[LAK on r2SCAN geometries] amorphous InGaZnO4 cooled from the melt at 270 K/ps, In atom (bonded to 6 O; 3.83 Å from the defect) at an O vacancy (charge 0; the missing O was bonded to 1 In and 2 Ga; nearest metals Ga at 1.7 Å, In at 2.0 Å, Ga at 2.1 Å, Ga at 3.0 Å and Zn at 3.3 Å) (remark: such values missed their lab check, which had only other elements; a learned potential made the glass): C_Q (e²qQ/h) of ¹¹⁵In = -228 MHz
[HSE06 on r2SCAN geometries] amorphous In-Ga-Zn oxide (In:Ga:Zn = 3:1:2), In atom (bonded to 5 O at 2.08 to 2.29 Å), defect-free, quenched sample 1 (remark: such values missed their lab check, which had only other elements; a learned potential made the glass): C_Q (e²qQ/h) of ¹¹⁵In = 261 MHz
[LAK on r2SCAN geometries] amorphous indium-zinc oxide (1:1 In:Zn), In atom (with a share of the trapped electrons; neighbours O at 2.15, 2.19 and 2.26 Å; nearest metal In at 2.97 Å; 1.96 Å from the defect) at an O vacancy (charge 0; the missing O was bonded to 3 In and 1 Zn; nearest metals In at 2.0 Å, In at 2.4 Å, Zn at 2.6 Å, In at 2.8 Å and Zn at 3.4 Å) (remark: such values missed their lab check, which had only other elements; a learned potential made the glass): C_Q (e²qQ/h) of ¹¹⁵In = -312 MHz, η_Q = 0.61
[LAK on r2SCAN geometries] amorphous In-Zn oxide (In:Zn = 1:2), In atom (bonded to 4 O; to 5 O without the defect; 2.41 Å from the defect) at an O vacancy (charge +2; the missing O was bonded to 3 In and 2 Zn; nearest metals Zn at 2.2 Å, In at 2.4 Å, In at 2.4 Å, Zn at 2.4 Å and In at 2.6 Å) (remark: such values missed their lab check, which had only other elements; a learned potential made the glass): C_Q (e²qQ/h) of ¹¹⁵In = 173 MHz
[r2SCAN] amorphous indium-zinc oxide (2:1 In:Zn), In atom (bonded to 4 O; 3.57 Å from the defect) at an O vacancy holding one H (charge +1; as H on metal; the missing O was bonded to 3 In; nearest metals In at 2.0 Å, In at 2.1 Å, In at 2.8 Å, In at 3.3 Å and In at 3.7 Å) (remark: such values missed their lab check, which had only other elements; a learned potential made the glass): C_Q (e²qQ/h) of ¹¹⁵In = -279 MHz, η_Q = 0.76
[r2SCAN] amorphous In-Ga-Zn oxide (In:Ga:Zn = 4:1:1), In atom (bonded to 6 O at 2.13 to 2.22 Å), defect-free, quenched sample 2 (remark: such values missed their lab check, which had only other elements; a learned potential made the glass): C_Q (e²qQ/h) of ¹¹⁵In = 118 MHz, η_Q = 0.37
[HSE06 on r2SCAN geometries] amorphous indium-zinc oxide (5:1 In:Zn), In atom (bonded to 6 O; to 5 O without the defect; 2.84 Å from the defect) at interstitial H (charge -1; as a hydroxyl; nearest metals In at 2.7 Å, In at 2.8 Å, In at 2.8 Å, In at 2.8 Å and In at 2.9 Å) (remark: such values missed their lab check, which had only other elements; a learned potential made the glass; metals trap two of the electrons, and in HSE06 such forms are almost never as stable as charge +1; includes a lasting rearrangement of the glass): C_Q (e²qQ/h) of ¹¹⁵In = 204 MHz
[LAK on r2SCAN geometries] amorphous indium-gallium oxide (1:1 In:Ga), In atom (bonded to 5 O; 3.55 Å from the defect) at interstitial H (charge -1; as H on metal; nearest metals Ga at 1.8 Å, In at 2.0 Å, In at 2.7 Å, In at 3.1 Å and In at 3.4 Å) (remark: such values missed their lab check, which had only other elements; a learned potential made the glass; usually not the lowest form at this charge; includes a lasting rearrangement of the glass): C_Q (e²qQ/h) of ¹¹⁵In = -212 MHz
[r2SCAN] amorphous InGaZnO_x (In/Ga/Zn molar ratio 2/1/3), In atom (bonded to 5 O; 3.86 Å from the defect) at an O vacancy (charge 0; the missing O was bonded to 1 In, 2 Ga and 1 Zn; nearest metals Ga at 1.5 Å, In at 1.9 Å, Zn at 2.0 Å, Ga at 2.4 Å and In at 3.2 Å) (remark: such values missed their lab check, which had only other elements; a learned potential made the glass): C_Q (e²qQ/h) of ¹¹⁵In = 236 MHz, η_Q = 0.57
[LAK on r2SCAN geometries] amorphous InGaZnO_x (In/Ga/Zn molar ratio 10/1/1), In atom (bonded to 4 O; 3.68 Å from the defect) at interstitial H (charge -1; as H on metal; nearest metals In at 1.8 Å, In at 1.9 Å, Ga at 3.1 Å, Ga at 3.3 Å and In at 3.3 Å) (remark: such values missed their lab check, which had only other elements; a learned potential made the glass; usually not the lowest form at this charge; includes a lasting rearrangement of the glass): C_Q (e²qQ/h) of ¹¹⁵In = 161 MHz
[HSE06 on r2SCAN geometries] amorphous InGaZnO_x (In/Ga/Zn molar ratio 3/1/1), In atom (bonded to 6 O and 1 H; to 7 O without the defect; 2.17 Å from the defect) at interstitial H (charge -1; as H on metal; nearest metals In at 1.8 Å, In at 2.2 Å, Ga at 2.6 Å, In at 2.8 Å and In at 3.4 Å) (remark: such values missed their lab check, which had only other elements; a learned potential made the glass; usually not the lowest form at this charge; includes a lasting rearrangement of the glass): C_Q (e²qQ/h) of ¹¹⁵In = -336 MHz
[HSE06 on r2SCAN geometries] amorphous In2O3 (a-In2O3), In atom (bonded to 6 O at 2.08 to 2.54 Å), defect-free, quenched sample 1 (remark: such values missed their lab check, which had only other elements; a learned potential made the glass; the sign means little, as η is near 1): C_Q (e²qQ/h) of ¹¹⁵In = 143 MHz
[HSE06 on r2SCAN geometries] amorphous InGaZnO_x (In/Ga/Zn molar ratio 2/1/1), In atom (bonded to 5 O and 1 H; to 6 O without the defect; 2.09 Å from the defect) at interstitial H (charge -1; as H on metal; nearest metals Zn at 1.6 Å, In at 2.1 Å, Ga at 2.7 Å, Zn at 2.8 Å and In at 3.2 Å) (remark: such values missed their lab check, which had only other elements; a learned potential made the glass; usually not the lowest form at this charge; the sign means little, as η is near 1): C_Q (e²qQ/h) of ¹¹⁵In = -221 MHz
[HSE06 on r2SCAN geometries] amorphous InGaZnO_x (In/Ga/Zn molar ratio 2/1/2), In atom (bonded to 5 O; to 6 O without the defect; 2.37 Å from the defect) at an O vacancy holding one H (charge +1; as H on metal; the missing O was bonded to 3 In and 1 Ga; nearest metals Ga at 1.8 Å, In at 2.4 Å, In at 2.5 Å, In at 2.5 Å and Ga at 3.6 Å) (remark: such values missed their lab check, which had only other elements; a learned potential made the glass): C_Q (e²qQ/h) of ¹¹⁵In = 121 MHz
[r2SCAN] amorphous InGaZnO_x (In/Ga/Zn molar ratio 5/1/3), In atom (bonded to 5 O at 2.05 to 2.23 Å), defect-free, quenched sample 3 (remark: such values missed their lab check, which had only other elements; a learned potential made the glass): C_Q (e²qQ/h) of ¹¹⁵In = -163 MHz, η_Q = 0.71
[LAK on r2SCAN geometries] amorphous InGaZnO_x (In/Ga/Zn molar ratio 4/2/3), In atom (bonded to 5 O at 2.10 to 2.20 Å), defect-free, quenched sample 3 (remark: such values missed their lab check, which had only other elements; a learned potential made the glass): C_Q (e²qQ/h) of ¹¹⁵In = 188 MHz